First-principles data

With HSE12s, we obtain for Au4Zn(10-11) surface in R-3m (d_slab = 10.0 Å) a density of states N(E) averaged over approximately E_F ± 0.2 eV of 0.298 states/eV per atom.
Calculations on RuZn3 in I4/mmm with r²SCAN yield a density of states N(E) averaged over approximately E_F ± 0.2 eV of 0.438 states/eV per atom.
Calculations on La2AsTe(11-20) surface in R-3m (d_slab = 11.0 Å) with optB88-vdW yield a density of states N(E) averaged over approximately E_F ± 0.2 eV of 0.468 states/eV per atom.
With LDA, we obtain for SrCu2Sn(10-10) surface in P6_3/mmc (d_slab = 7.6 Å) (remark: doubtful) a density of states N(E) averaged over approximately E_F ± 0.2 eV of 0.608 states/eV per atom.
Calculations on the (110) surface of Hf2MnRh in Fm-3m (9.0 Å film) with r²SCAN yield a density of states N(E) averaged over approximately E_F ± 0.2 eV of 0.616 states/eV per atom, a spin polarization ratio near the Fermi energy of -45.48 % and a maximum spin magnetic moment on a single atom of 3.337 μ_B.
Calculations on the (10-11) surface of MgAg3Ga3 in R-3 (12.2 Å film) with r²SCAN yield a density of states N(E) averaged over approximately E_F ± 0.2 eV of 0.318 states/eV per atom.
With HSE, we obtain for the (110) surface of Zr4NbZn5 in P4/mmm (9.5 Å film) a density of states N(E) averaged over approximately E_F ± 0.2 eV of 0.574 states/eV per atom.
With HSE, we obtain for Cr4GeC2As(11-20) surface in P-6m2 (d_slab = 7.3 Å) a density of states N(E) averaged over approximately E_F ± 0.2 eV of 0.198 states/eV per atom, a spin polarization ratio near the Fermi energy of 8.92 % and a maximum spin magnetic moment on a single atom of 2.553 μ_B.
With r²SCAN, we obtain for Rh2Ni3(0001) surface in R-3m (d_slab = 10.3 Å) a density of states N(E) averaged over approximately E_F ± 0.2 eV of 0.928 states/eV per atom, a spin polarization ratio near the Fermi energy of -58.42 % and a maximum spin magnetic moment on a single atom of 1.013 μ_B.
With vdW-DF-cx, we obtain for AgCu in R-3m a density of states N(E) averaged over approximately E_F ± 0.2 eV of 0.276 states/eV per atom and an avg. Fermi velocity v_F of 12.65 10⁵ m/s.
With v2-sregTM, we obtain for Au2Ag3(001) surface in Immm (d_slab = 7.2 Å) a density of states N(E) averaged over approximately E_F ± 0.2 eV of 0.290 states/eV per atom.
With HSE, we obtain for TbNi2B2C(100) surface in I4/mmm (d_slab = 5.2 Å) a density of states N(E) averaged over approximately E_F ± 0.2 eV of 0.352 states/eV per atom, a spin polarization ratio near the Fermi energy of -0.51 % and a maximum spin magnetic moment on a single atom of 6.035 μ_B.
With r2SCAN+SOC, we obtain for the (110) surface of MgGa2 in I4/mmm (4.3 Å film) (remark: doubtful) a density of states N(E) averaged over approximately E_F ± 0.2 eV of 0.476 states/eV per atom.
Calculations on PdAu4Ag3(100) surface in I4/mmm (d_slab = 8.1 Å) with GGA-PBEsol yield a density of states N(E) averaged over approximately E_F ± 0.2 eV of 0.314 states/eV per atom.
With HSE, we obtain for a (100) slab of HfPd2Cu (approximately 8 Å in thickness, {110}-oriented in the parent tetragonal frame, gold in place of the outermost copper) a density of states N(E) averaged over approximately E_F ± 0.2 eV of 0.566 states/eV per atom.
With LDA, we obtain for WRu2Si in P4/mmm a density of states N(E) averaged over approximately E_F ± 0.2 eV of 0.570 states/eV per atom and an avg. Fermi velocity v_F of 5.328 10⁵ m/s.
Calculations on Mn3Co2 in C2/m with GGA-PBEsol yield a density of states N(E) averaged over approximately E_F ± 0.2 eV of 1.454 states/eV per atom.
With HSE, we obtain for Y6Ga2Al(10-10) surface in P-62m (d_slab = 6.7 Å) a density of states N(E) averaged over approximately E_F ± 0.2 eV of 0.875 states/eV per atom.
Calculations on the (10-10) surface of YZrP2 in R-3m (8.8 Å film) with rev-vdW-DF2 yield a density of states N(E) averaged over approximately E_F ± 0.2 eV of 0.512 states/eV per atom.
With r²SCAN, we obtain for ZrNbGa(100) surface in I4/mmm (d_slab = 3.8 Å) a density of states N(E) averaged over approximately E_F ± 0.2 eV of 1.300 states/eV per atom.
With GGA-PBEsol, we obtain for SrPtPdO6(11-20) surface in P312 (d_slab = 7.8 Å) a density of states N(E) averaged over approximately E_F ± 0.2 eV of 0.925 states/eV per atom.
With MVS, we obtain for a two-dimensional structure of MnCoSe2 in P-4m2 (1L) a density of states N(E) averaged over approximately E_F ± 0.2 eV of 0.671 states/eV per atom, a spin polarization ratio near the Fermi energy of -21.38 % and a maximum spin magnetic moment on a single atom of 3.886 μ_B.
Calculations on a two-dimensional structure of cobalt(II) telluride in P4/nmm (1L) with HSE yield a density of states N(E) averaged over approximately E_F ± 0.2 eV of 0.995 states/eV per atom.
Calculations on Ru2CoAg in P3m1 with r²SCAN yield a density of states N(E) averaged over approximately E_F ± 0.2 eV of 0.821 states/eV per atom, an avg. Fermi velocity v_F of 4.038 10⁵ m/s, a spin polarization ratio near the Fermi energy of -0.25 %, a G_VRH of 77.29 GPa, a Hill-averaged Young's modulus of 205.3 GPa and an elastic stiffness constant C11 of 352.9 GPa.
Calculations on MoNiB2(010) surface in P2_1/m (d_slab = 9.1 Å) with LDA yield a density of states N(E) averaged over approximately E_F ± 0.2 eV of 0.389 states/eV per atom.
With MVS, we obtain for a (100) slab of Pd8SbTe2 (approximately 7 Å thick, indexed in the ordered unit cell, with S on the outermost Te sites) a density of states N(E) averaged over approximately E_F ± 0.2 eV of 0.441 states/eV per atom.
With HSE, we obtain for Ru3Al2B2(100) surface in Cmmm (d_slab = 4.5 Å) a density of states N(E) averaged over approximately E_F ± 0.2 eV of 0.453 states/eV per atom.
With GGA-PBEsol, we obtain for ScZr2Au6(010) surface in C2/m (d_slab = 23.0 Å) a density of states N(E) averaged over approximately E_F ± 0.2 eV of 0.464 states/eV per atom.
With LDA, we obtain for SrNi2Si(100) surface in Pmmn (d_slab = 6.0 Å) a density of states N(E) averaged over approximately E_F ± 0.2 eV of 0.646 states/eV per atom.
Calculations on RuCo2Ni2(001) surface in C2/m (d_slab = 10.6 Å) with HSE12s (remark: doubtful: the cells may be in different spin or electronic states, so their differences needn't come from the stated change) yield a density of states N(E) averaged over approximately E_F ± 0.2 eV of 0.329 states/eV per atom, a spin polarization ratio near the Fermi energy of -15.34 % and a maximum spin magnetic moment on a single atom of 2.534 μ_B.
Calculations on W3Mo4 in C2/m with GGA-PBEsol yield a density of states N(E) averaged over approximately E_F ± 0.2 eV of 0.573 states/eV per atom.
Calculations on VW2(001) surface in I4/mmm (d_slab = 9.2 Å) with TM yield a density of states N(E) averaged over approximately E_F ± 0.2 eV of 1.498 states/eV per atom.